r²SCAN predicts that Fr2NiF6 in Fm-3m (+0.75% biaxial strain in the (001) plane) has a calculated E_g (direct) of 2.414 eV.
HSE06+D3(BJ) predicts that PtN2O2 in R-3m (-1.2% uniaxial strain along [1-100]) has a calculated E_g (direct) of 3.888 eV and a median optical excitation energy of 7.288 eV.
r²SCAN predicts that Fe5Pb in No. 164 (constrained to the Fe5Ge lattice) has an average nearest-neighbor distance ⟨d_NN⟩ of 2.370 angstrom and a ⟨d⟩ from the Pb site to its 8 NNs of 2.555 angstrom.
HSE06 gives ScCoC2 in No. 38 a calculated VBM–CBM gap of 0.00 eV.
rMS-RPBEl predicts that cesium metaarsenite in No. 152 has a cell volume per atom of 27.1 Å3/atom.
B3LYP gives H3Se2 in No. 1 (pressure: 3 GPa) a calculated E_g (direct) of 3.903 eV.
optB88-vdW gives SnGeSi4N8 in No. 6 an average electron effective mass of 0.43 m_0.
HSE12 predicts that Ag8In3Sn in No. 160 (+3% [0001] uniaxial strain) has a cell volume per atom of 20.7 Å3/atom.
PET-OMat-S (machine-learned potential) gives PdAu6 in No. 166 an E_form of -0.04 eV/atom.
evGW@r2SCAN predicts that PbSnSe2 in No. 11 (constrained to the PbSnS2 lattice) (remark: doubtful: the gap is so narrow that the bands may be crossed or inverted) has a calculated VBM–CBM gap of 0.09 eV.
AM05 predicts that CaPdO3 in No. 186 (constrained to the CaNiO3 lattice) has a calculated VBM–CBM gap of 1.17 eV.
HSE06+D3(BJ) predicts that WMo3S2Se6 in No. 187 has a calculated E_g (direct) of 1.056 eV.
GAM gives LaFeCo in Imma (remark: doubtful: it includes the strain energy of another functional's geometry) an E_form of 0.19 eV/atom.
PBEsol gives cubic inverse perovskite Ca3GeO a bulk modulus B_0 of 63 GPa.
r²SCAN predicts that MgHfPtZn in No. 131 ((001) biaxial strain, ε = +1.2%) has an electronic DOS in a window of about ±0.2 eV centered on the Fermi energy of 0.432 states/eV per atom, a total energy per atom referenced to zero strain of 2.044 meV/atom and an avg. in-plane stress (+ = tension) of 1.326 GPa.
r²SCAN predicts that Sr2UZnO6 in No. 225 has a frequency of the lowest Γ-point optical mode (negative values denote imaginary frequencies) of -172.3 cm⁻¹.